crystal & symmetry & system & functional & remark & result \\
\hline
monoclinic CuMgV$_{2}$O$_{6}$ (copper magnesium vanadium oxide) & P2/c & - & r2SCAN+U & the magnetic order is undecided & site magnetic moment (max.) 1.08 Bohr magnetons; magnetic polarization J 0.11 T; energetic preference for ferromagnetism over the lowest-lying alternative ordering 0.0 meV per magnetic atom \\
monoclinic K$_{3}$CuSb$_{2}$ (potassium copper antimonide) & C2/c & - & r²SCAN & - & volume 37 A^3/atom \\
tetragonal FeAl$_{2}$Ge (iron aluminum germanide) & P4$_{2}$/mnm & - & r²SCAN & - & shear modulus G 64 GPa; Young's modulus E 163 GPa \\
trigonal SiB$_{2}$CS$_{2}$ & P3m1 & - & diffusion Monte Carlo on cohesion (with LDA's fixed nodes) & - & DMC atomization energy per atom 5.49 eV/atom \\
orthorhombic MnIr$_{3}$O$_{8}$ (manganese iridium oxide) & Immm & - & r²SCAN & - & volume 10 A^3/atom \\
ThCr2Si2-type Co$_{2}$SrP$_{2}$ & I4/mmm & - & r²SCAN & the magnetic order is undecided & site magnetic moment (max.) 0.57 Bohr magnetons; magnetic polarization J 0.16 T; magnitude of the spin polarization at the Fermi level 29 %; energetic preference for ferromagnetism over the lowest-lying alternative ordering 3 meV per magnetic atom \\
chalcopyrite magnesium silicon arsenide & - & - & r2SCAN+rVV10 & - & D$_{calc}$ 3.62 g/cm3; energy above the lowest-energy combination of other phases -21 meV atom⁻¹; cohesive energy (E$_{coh}$) 3.60 eV/atom \\
tetragonal intermetallic Mn$_{3}$InAl$_{5}$ & P4/nmm & - & r²SCAN & the magnetic order is undecided & site magnetic moment (max.) 3.37 Bohr magnetons; magnetic polarization J 0.01 T; magnitude of the spin polarization at the Fermi level 8 %; energetic preference for ferromagnetism over the lowest-lying alternative ordering -30 meV per magnetic atom \\
monoclinic LiMoO$_{3}$ (lithium molybdenum oxide) & Cc & - & r2SCAN+U & - & D$_{calc}$ 4.90 g/cm3; energy above the lowest-energy combination of other phases 91 meV atom⁻¹ \\
tetragonal intermetallic GdCo$_{2}$Ga$_{2}$ & I4/mmm & - & r²SCAN & - & shear modulus G 51 GPa; Young's modulus E 130 GPa \\
Hg2SiSF6 & Fd-3m & (100) surface & r²SCAN & - & specific surface energy 0.7 J/m2 \\
monoclinic Ge$_{2}$WSe$_{7}$ & P2 & - & r2SCAN+rVV10 & - & volume 26 A^3/atom \\
tetragonal Cu$_{3}$AlP$_{2}$ (copper aluminum phosphide) & P4$_{2}$/mcm & - & r2SCAN+rVV10 & - & D$_{calc}$ 5.48 g/cm3; energy above the lowest-energy combination of other phases 117 meV atom⁻¹; cohesive energy (E$_{coh}$) 4.06 eV/atom \\
trigonal Au$_{2}$HfS$_{3}$ (gold hafnium sulfide) & P$\bar{3}$m1 & - & r2SCAN+rVV10 & - & volume 23 A^3/atom \\
cubic intermetallic MnCu$_{3}$ & Pm$\bar{3}$m & - & r²SCAN & - & site magnetic moment (max.) 3.94 Bohr magnetons; magnetic polarization J 0.00 T; magnitude of the spin polarization at the Fermi level 0.00 %; energetic preference for ferromagnetism over the lowest-lying alternative ordering -58 meV per magnetic atom \\
orthorhombic YGeF$_{7}$ & Pmmn & - & r2SCAN+rVV10 & - & calculated min. direct gap 6.26 eV \\
CuFeRu2O6 & C2/m & - & r2SCAN+U & - & magnetization M 0.0 μB/atom \\
TiRhCu$_2$O$_6$ & Pnnm & - & r²SCAN & - & site magnetic moment (max.) 0.53 Bohr magnetons; magnetic polarization J 0.00 T; energetic preference for ferromagnetism over the lowest-lying alternative ordering -31 meV per magnetic atom \\
monoclinic FeSc$_{2}$RuTe$_{6}$ (iron scandium ruthenium telluride) & Pc & - & r2SCAN+rVV10 & - & magnetization M 0.0 μB/atom \\
tetragonal Ag$_{4}$O$_{7}$N$_{2}$ & P$\bar{4}$n2 & - & HSE06 & - & formation enthalpy -0.2 eV/atom \\
Ga5Ge2 & P21/c & - & r²SCAN & - & volume 23 A^3/atom \\
Fe6Ir7Ga & R-3 & - & r²SCAN & - & site magnetic moment (max.) 3.37 Bohr magnetons; magnetic polarization J 0.00 T; magnitude of the spin polarization at the Fermi level 0.00 %; energetic preference for ferromagnetism over the lowest-lying alternative ordering -119 meV per magnetic atom \\
orthorhombic Sc$_{2}$TiMn$_{3}$Si$_{3}$ (scandium titanium manganese silicide) & Amm2 & (140) facet & r²SCAN & - & specific surface energy 1.8 J/m2 \\
tetragonal Ta$_{2}$Mn$_{4}$Ba$_{8}$Sb$_{2}$O$_{23}$ & I$\bar{4}$m2 & - & r²SCAN & - & volume 14 A^3/atom \\